DFT results

1. LiAg11Au4 (space group I4/mmm), (001) surface: DFT (r2SCAN) surface energy σ 1.00 J/m²
2. Sr4Ta3VO12 (space group C2/m, No. 12), (010) face: DFT (r2SCAN) surface energy σ 1.28 J/m²
3. Rb4La2BiSbF16 (space group P1), (010) surface: DFT (r2SCAN) surface energy σ 0.35 J/m²
4. U2Cr2C3 (space group C2/m, No. 12), (31-1) face, spin-restricted: DFT (PBEsol) surface energy σ 2.15 J/m²
5. MgPtTeO6 (space group P321, No. 150), (10-10) face: DFT (r2SCAN) surface energy σ 1.66 J/m²
6. TaReNiB2 (space group Imm2, No. 44), (001) face, spin-restricted: DFT (PBEsol) surface energy σ 3.62 J/m²
7. YThB5 (space group Pc, No. 7), (100) face: DFT (r2SCAN) surface energy σ 1.90 J/m²
8. copper(I) orthovanadate (Cu3VO4) (space group Pmn21, No. 31), (230) face: DFT (r2SCAN) (remark: perhaps lowered by a distortion) surface energy σ 0.37 J/m²
9. Ba4Bi2Cd2O10(O2) (space group Cm, No. 8), (11-1) face: DFT (r2SCAN) (remark: perhaps lowered by a distortion) surface energy σ 0.83 J/m²
10. HfSi2O6 (space group C2/c), (100) surface: DFT (r2SCAN) surface energy σ 1.12 J/m²
11. Tl2PdAs4Se6S2 (space group Cm, No. 8), (130) face: r²SCAN+rVV10 surface energy σ 0.32 J/m²
12. NaAsSe2 (space group Cc), (010) surface: r²SCAN+rVV10 (remark: perhaps lowered by a distortion) surface energy σ 0.29 J/m²
13. Sc4ZrP5 (space group P63/mmc), (10-13) surface: DFT (r2SCAN) surface energy σ 2.27 J/m²
14. NaCuO (space group Cmme), (010) surface: DFT (r2SCAN) surface energy σ 0.52 J/m²
15. AlCr2Te4 (space group Fd-3m, No. 227), (311) face: DFT (r2SCAN) surface energy σ 0.49 J/m²
16. HgZn4Te5 (space group P21, No. 4), (001) face: r²SCAN+rVV10 surface energy σ 0.35 J/m²
17. NaLiCa4Sb2O2 (space group Pmm2, No. 25), (001) face: r²SCAN+rVV10 surface energy σ 0.78 J/m²
18. WMoSe2S2 (space group Pm, No. 6), (001) face: r²SCAN+rVV10 surface energy σ 0.21 J/m²
19. La4O3N (space group Pm-3m, No. 221), (310) face: DFT (r2SCAN) surface energy σ 1.10 J/m²
20. Ca6ZrO8 (space group Fm-3m, No. 225), (100) face: DFT (r2SCAN) surface energy σ 0.83 J/m²
21. La2WO6 (space group P31c), (10-13) surface: DFT (r2SCAN) (remark: perhaps lowered by a distortion) surface energy σ 1.34 J/m²
22. hexavanadium tridecaoxide (V6O13) (space group Fmmm, No. 69), (001) face: DFT (r2SCAN) surface energy σ 0.32 J/m²
23. LaIrSb3 (space group Pbcm, No. 57), (102) face: DFT (r2SCAN) surface energy σ 0.90 J/m²
24. ZnAl2O4 spinel (space group Fd-3m), (311) surface: DFT (r2SCAN) (remark: may be polar) surface energy σ 1.96 J/m²